DFT results

When Sn2TiO4 [P4_2/mbc, no. 135] (temperature: 300) is calculated with r²SCAN+U, the maximum directional κL at 300 K from the r2SCAN+U phonon Boltzmann transport equation is 6.58 W/(m K), the average κL at 300 K without isotope scattering (r2SCAN+U, phonon BTE) is 4.06 W/(m K), the four-phonon contribution to the total scattering rate of heat-carrying phonons at 300 K (BTE, r2SCAN+U) is 10.5 %, the thermal-conductivity-weighted median phonon mean free path Λ50 at 300 K (Boltzmann transport, r2SCAN with Hubbard U) is 35.8 nm, the r2SCAN+U phonon thermal conductivity in the a direction at 300 K from Boltzmann transport theory is 2.72 W/(m K) and the lattice contribution to the thermal conductivity along b at 300 K (Peierls–Boltzmann equation, r2SCAN with a Hubbard U correction) is 2.72 W/(m K).